## SrAt3 (P21/m)
r2SCAN+rVV10 results
real part of the dielectric function at 633 nm: 1.0
imaginary dielectric function ε2(633 nm): 0.48